First-principles data

displacement of 2 H2O from [Ba(H2O)9]²⁺ by F⁻ to yield [BaF(H2O)7]⁺ in water / PBE0-D3(BJ)/SMD//B3LYP-D4 with 12 explicit outer waters (remark: the same calculation in ωB97M-V/SMD missed its lab check; the method's mean absolute error on like measurements is 3.3 log units) / log10 of the binding constant at 25 °C: 4.0